beta-HGaO2 [Pmn21], +2% biaxial strain in the (001) plane, other dimensions held; DFT (r2SCAN); average nearest-neighbour interatomic distance: 1.403 angstrom; shortest Ga–X distance (X in the first shell): 1.944 angstrom; longest Ga–neighbour distance in the first coordination sphere: 2.165 angstrom